Computed values

We ran PBEsol on r²SCAN geometries on the recoil ejection of Hf from the surface of amorphous HfO2 with no surface termination (T = 0 K, cell area A = 1.19 nm², outward recoil ⊥ surface, Hf bound to 5 substrate O atoms, height −1.85 Å relative to the topmost atom) (remark: not checked against measurements; a learned potential made the glass) and found that its ΔE for removal of neutral Hf to infinity (all atoms frozen) is 23.52 eV.
When the recoil ejection of TiH from the surface of surface obtained by adding 2.8 H atoms per nm² to the bare (100) face of TiN (T = 0 K, supercell area 0.71 nm², outward normal recoil of the whole TiH species, with its Ti atom 1.74 Å deeper than the topmost atom and 5 Ti–N bonds to the surface) is calculated with r²SCAN+rVV10 on r²SCAN geometries (remark: not checked against measurements), the single-point removal energy of neutral TiH with no geometry optimization is 8.83 eV.
When the recoil ejection of SiI from the surface of Si(100)-(2×1), with one H on each dimer atom, then modified (H replaced by I: 1.7 per nm²) (kick along the outward normal to the group SiI as a whole, which has 3 Si-Si bonds to the surface and whose Si lies 2.28 Å below the highest atom, 1.18 nm² cell at 0 K) is calculated with r²SCAN (remark: this method missed its lab check on differences between elements' cohesive energies), the single-point removal energy of neutral SiI with no geometry optimization is 6.42 eV.
When the recoil ejection of H from the surface of germanium (100)-(2×1) whose dimers each carry one OH and one hydrogen, with all OH on one side of the row (outermost H coordinated to 1 O of the surface, kicked straight out along the normal, lateral cell area 1.28 nm², 0 K) is calculated with RPBE on r²SCAN geometries (remark: the same calculation in r2SCAN missed its lab check on differences between elements' cohesive energies), the ΔE for removal of neutral H to infinity (all atoms frozen) is 4.40 eV.